Computed values

At the DFT (r2SCAN) level, rhombohedral Ba2Pd6InAs (space group #166) shows a density of electronic states at ε_F of 0.17 per eV per atom.